## HfSiO4 (I41/amd), N on O's site next to P on Si's site, in its lowest form at each charge
DFT-r2SCAN results
remark: not checked against measurements
transition level above valence band (0/-2): 5.33 eV
pressure coefficient of the transition level's height above the valence band (0/-2): 28 meV/GPa
pressure coefficient of the transition level's depth below the conduction band (0/-2): -3 meV/GPa

## 4H-silicon carbide (P6₃mc), Mg_Si–Si_C center, Si on h and C on k, m = 2 μB at charge +2, m = 1 μB at charge +1, q = +2 in a metastable configuration
DD-r2SCAN results
remark: it has rearranged away from the named sites; one charge is never the lowest (negative U)
transition level above valence band (+2/+1): 0.92 eV
transition level below conduction band (+2/+1): 2.58 eV

## aluminum nitride, point defect Na_Al, total magnetization (μB): 2 for q = 0, 1 for q = -1, metastable minimum for q = -1
DD-r2SCAN results
transition level above valence band (0/-1): 1.92 eV
transition level below conduction band (0/-1): 4.73 eV

## monoclinic gallium(III) oxide, In_Ga–v_O center, lowest-energy structure taken separately for each charge
DFT-r2SCAN results
remark: the pair may not be bound; its two charges lie on unlike sites or axes; not checked against measurements
transition level above valence band (+2/0): 1.66 eV
pressure coefficient of the transition level's height above the valence band (+2/0): -26 meV/GPa
pressure coefficient of the transition level's depth below the conduction band (+2/0): 71 meV/GPa

## 3R-MoS2 (R3m), Au on Mo's site
DFT-HSE06 results
remark: spin-orbit coupling matters here, and is left out; less sure for a partly filled d or f shell
transition level above valence band (0/-1): 0.47 eV
transition level below conduction band (0/-1): 0.83 eV

## In adsorbed on free-standing monolayer 1T-HfSe₂
rev-vdW-DF2 results
remark: a shallow level, mostly set by the cell's size; depends on the cell's size; such values missed their lab check
transition level above valence band (+1/0): 0.37 eV
transition level below conduction band (+1/0): 0.20 eV
transition level relative to the vacuum level (+1/0): -5.32 eV

## gallium antimonide, point defect O_Sb, total magnetization (μB): 1 for q = 0, 0 for q = -1, metastable minimum for q = -1
HISS results
remark: one charge is never the lowest (negative U); this method missed its lab check
transition level above valence band (0/-1): 0.72 eV
transition level below conduction band (0/-1): 0.36 eV

## rutile titanium dioxide, point defect Tc_Ti, spin state with total moment 3 μB for defect charge 0 and 2 μB for defect charge -1
DD-r2SCAN results
remark: depends on the cell's size
transition level above valence band (0/-1): 3.06 eV
transition level below conduction band (0/-1): 0.42 eV

## ferroelectric orthorhombic hafnia, point defect Mg_Hf, total magnetization (μB): 1 for q = +1, 0 for q = 0, metastable minimum for q = 0
DFT-HSE06 results
remark: the same atoms are lower as another defect
transition level above valence band (+1/0): 0.90 eV
transition level below conduction band (+1/0): 5.19 eV

## gallium nitride, Be_Ga–Fᵢ center, lowest-energy structure taken separately for each charge
DFT-r2SCAN results
remark: not checked against measurements
transition level above valence band (0/-1): 0.93 eV
pressure coefficient of the transition level's height above the valence band (0/-1): 7 meV/GPa
pressure coefficient of the transition level's depth below the conduction band (0/-1): 29 meV/GPa

## α-Al2O3 (R-3c), interstitial Ni, net spin 1 μB at charge -1 and 0 μB at charge -2
DD-r2SCAN results
remark: one charge is never the lowest (negative U)
transition level above valence band (-1/-2): 7.94 eV
transition level below conduction band (-1/-2): 2.21 eV

## MgSe₄Zn₃ (P-43m), point defect Siᵢ, ordered alloy
r2SCAN with HSE06 band edges results
remark: a lower state may be missing; the guest may have taken a host atom's site; an unsure finite-size correction; the host's gap may be too narrow
transition level above valence band (+4/+2): 0.74 eV
transition level below conduction band (+4/+2): 1.90 eV

## Al₄AsSb₃ (P-43m), point defect Siᵢ, ordered alloy
DFT-HSE06 results
remark: a lower state may be missing; spin-orbit coupling matters here, and is left out; this method missed its lab check
transition level above valence band (+2/0): 1.01 eV
transition level below conduction band (+2/0): 0.41 eV

## cubic diamond (carbon), Si_C–v_C center, spin state with total moment 1 μB for defect charge -1 and 0 μB for defect charge -2
HISS results
remark: this method missed its lab check
transition level above valence band (-1/-2): 2.48 eV
transition level below conduction band (-1/-2): 3.54 eV

## rhombohedral LAO, point defect Mg_Al, spin state with total moment 3 μB for defect charge +2 and 2 μB for defect charge +1
DFT-HSE06 results
transition level above valence band (+2/+1): 0.14 eV
transition level below conduction band (+2/+1): 5.33 eV

## HZO (Pc), F_O–Ta_Hf center, ordered alloy, lowest-energy configuration for each charge state
DD-r2SCAN results
remark: the pair may not be bound; its two charges lie on unlike sites or axes; not checked against measurements
transition level above valence band (+1/-2): 5.36 eV
pressure coefficient of the transition level's height above the valence band (+1/-2): 10 meV/GPa
pressure coefficient of the transition level's depth below the conduction band (+1/-2): 4 meV/GPa